DFT results

TASK gives CsAg₃Br₄ (Pm-3m) a CBM effective mass of 0.32 m_0.

As measured, AgBr (Fm-3m) has a bulk modulus of 40.6 GPa (rock salt, single crystal, from stiffness constants). r2SCAN predicts that rock-salt AgBr (Fm-3m) has a bulk modulus of 46 GPa.